First-principles data

transition-state theory on ωB97M-V//r²SCAN+rVV10 run on methylated amorphous SiO2 (a model of SiOCH), with 2.8 Si-CH3 and 1.4 OH per nm², reaction O-H* + Ru(tmm)(CO)3 → O-Ru(CO)3(tmm·H)* (Ru(tmm)(CO)3 = tricarbonyl(trimethylenemethane)ruthenium) at a full inhibitor layer of methanesulfonic acid (bound by MeSO3H + OH* → CH3SO3* + H2O; 0.7 per nm²), 1.45 nm² cell, gas at 10 Pa (remark: not checked against measurements; one patch of a glass that a learned potential made; the slab may have a lower form; with estimated vibrations) finished: lg(k/s⁻¹) for the reaction starting from the adsorbed state, 250 °C = -12.0